First-principles data

low-density a-InGaZnO4 (ρ = 5.24 g/cm³), O atom (bonded to 2 In and 2 Zn; 2.68 Å from the defect) at an O vacancy holding one H (charge -1; as H on metal; the missing O was bonded to 1 In, 1 Ga and 1 Zn; nearest metals Ga at 1.8 Å, Zn at 2.1 Å, In at 2.3 Å, Zn at 2.9 Å and Zn at 3.2 Å) by r2SCAN (remark: not checked against measurements; a learned potential made the glass; it may ionize in a larger cell; metals trap two of the electrons, and in HSE06 such forms are almost never as stable as charge +1; without the cell's charged background, about 0.2 eV higher per unit of positive charge; with the core hole its sign may differ) → O 1s XPS binding energy shift (initial-state approximation) referenced to the mean of all O sites in the defect-free film 0.12 eV, O 1s BE shift (initial state only, same atom, defective minus pristine) 0.32 eV